compound	space group	system	functional	remark	m_h* (harmonic average over directions) [m₀]
3R-MoS2	R3m	sheet, 1 layer	non-SCC DFTB+LJ (tight binding)	-	0.906
Li3AgH4F8	R-3m	-	vdW-DF2	doubtful	7.569
Cs4SnGeCl12	R-3m	-	r²SCAN+D3(BJ)-ATM	doubtful	2.274
InGaS2	R3m	-	PBE+D3	-	0.295
Mo2Se3Te	-	2D sheet	PBEsol	-	0.705
NaAg3C2O6	P-3m1	-	r2SCAN	doubtful	1.553
Ba4Zn3CdO4Se4	Pm	-	PW91	doubtful	0.679
In4TeSeS2	Pm	sheet, 1 layer	r²SCAN+D3(BJ)	-	0.255